Al2O3/crystalline Ti3ZrN4 interface, with 2 interfacial O atoms per nm² by DFT-r2SCAN (remark: a learned potential made the glass) -> work function of the parted electrode 4.208 eV, unrelaxed work of separation 2.560 J/m²